Simulation summary

* Si(110) surface with all other sites capped by H, band of the antisymmetric B-H stretch of BH2 bonded to Si (one mode per cell) at the reacting site after the step BH3(g) → BH2* + H* (at two bonded surface atoms (bare Si and bare Si)), A_cell = 1.3 nm²: rev-vdW-DF2 (remark: not checked against measurements; the product may have lower forms) per-cell infrared absorption intensity for light polarized normal to the surface 0.7 km/mol
* amorphous SiO2 with 4.1 OH/nm², band of the Si-C stretch of CH3 bonded to Si (mixed with the motion of the slab's own bonds; one mode per cell) at the reacting site after the step O-H* + SiMe3Cl → O-SiMe3* + HCl, A_cell = 1.5 nm²: r²SCAN+rVV10 (remark: not checked against measurements; one small patch, and a learned potential made the glass; the product may have lower forms; less sure, as it couples to atoms that were held) per-cell infrared absorption intensity for light polarized normal to the surface 19 km/mol